Simulation summary

At the HISS level, a Si dangling bond (backed by two N and one O) with As in place of the Si near the interface of SiO2 on Si3N4 (0.7 Å into the amorphous Si3N4 from interface 2) (remark: one site in one model; not checked against measurements) shows a passivation reaction energy (negative if exothermic) exchanging atoms with grey As and Si (Fermi level at mid-gap of amorphous Si3N4) of 1.17 eV.